Compound, Symmetry, System, Functional, ΔEf [eV per atom]
rhombohedral Co2Pt3, R-3m, -, DFT-r2SCAN, -0.1
monoclinic strontium metaborate, P2_1/c, -, DFT-HSE06, -2.8
Ca4AgAsSe2, I4/mmm, -, r²SCAN+rVV10, -1.5
rhombohedral MgHfSe3, R-3, -, DFT-r2SCAN, -1.5
monoclinic Ca4H5(NH)(NH2), C2/m, -, DFT-r2SCAN, -0.7
orthorhombic IrCu2Be15, Imm2, -, DFT-r2SCAN, -0.2
ZnAlPS, R3m, -, HSE06+D3, -0.8
monoclinic HfGe2MoTe3O2F16, C2, -, r²SCAN+rVV10, -2.5
Pt4Si7, R-3m, -, DFT-r2SCAN, -0.5
hexagonal YPd3Be2, P6/mmm, -, DFT-r2SCAN, -0.7
tetragonal Ta2Cu2In, P4/nmm, -, DFT-r2SCAN, 0.1
monoclinic NbPo2, C2/m, -, r²SCAN+rVV10, -0.3
monoclinic AuVO4, C2/c, -, DFT-r2SCAN, -1.5
RbAgZrTeSe2, Cmcm, -, r²SCAN+rVV10, -1.1
cubic ordered Rb0.875Li0.125Si, Pa-3, -, DFT-r2SCAN, -0.2
triclinic TiGe2NbO6, P1, -, DFT-r2SCAN, -2.3
hexagonal Ta2GeC, P6_3/mmc, -, DFT-r2SCAN, -0.5
PtSc6Cl10, P-1, -, r²SCAN+rVV10, -2.2
trigonal Zr8Si2C7, P-3m1, -, DFT-r2SCAN, -0.9
tetragonal Lu5Pd4Pt5ZnSn4, I-4, -, DFT-r2SCAN, -1.0
rhombohedral Ta2NSe, R-3m, no spin, DFT-r2SCAN, -0.9
orthorhombic ordered Sr0.5Ca0.5I2, P2_12_12_1, -, r²SCAN+rVV10, -1.9
hexagonal LuInZr2N2, P6_3/mmc, -, DFT-r2SCAN, -1.5
hexagonal Hf5Ir3B, P6_3/mcm, -, DFT-PBEsol, -0.7
In8W7Se15S7, R3, -, DFT-r2SCAN, -0.7
triclinic SnMoO4F2, P-1, -, r²SCAN+rVV10, -2.2
tetragonal TiTa2Nb2Ni14Te, I-4m2, -, DFT-r2SCAN, -0.3
ThNi3, R-3m, -, r²SCAN+rVV10, -0.4
tetragonal KPtVS4, P4_2/mnm, -, r²SCAN+rVV10, -1.0
orthorhombic La2PdGa, Pmmn, -, DFT-r2SCAN, -0.8
NiPt2Sn6, P-3m1, -, DFT-r2SCAN, -0.3
LiNiSn, P-62m, -, DFT-r2SCAN, -0.2